Simulation summary

At the r²SCAN+rVV10//rev-vdW-DF2 level, SiHN(C(CH3)(NCH(CH3)2))(CH(CH3)2) adsorbed on Ni/Si-terminated NiSi(010) (axes b < a < c) (remark: the same calculation in rev-vdW-DF2 missed its lab check) shows a ΔE_form (ref. CH4(g), NH3(g), SiH4(g), H2(g)) of 4.94 eV.